Simulation summary

formula, symmetry, case, method, result
FO2Pt, "C2221, orthorhombic", -, PBEsol, mean distance to the nearest neighbour 1.659 Å; mean distance from the Pt site to its 4 nearest neighbours 1.979 Å
MgPbS2Se2Zn2, "Cm, monoclinic", on the lattice of MgHgZn2Se2S2, PBEsol, mean distance to the nearest neighbour 2.432 Å; mean distance from the Pb site to its 4 nearest neighbours 2.772 Å
MnNa2Se4Sn, "I-4, tetragonal", "+2.4% uniaxial strain along [001], other dimensions held", PBEsol, mean distance to the nearest neighbour 2.600 Å; shortest distance from Se to its first shell of neighbours 2.473 Å; longest distance from Se to its first shell of neighbours 3.004 Å
ClPSe, "P21/m, monoclinic", on the lattice of AsSeCl, rev-vdW-DF2, mean distance to the nearest neighbour 2.459 Å; mean distance from the P site to its 6 nearest neighbours 2.639 Å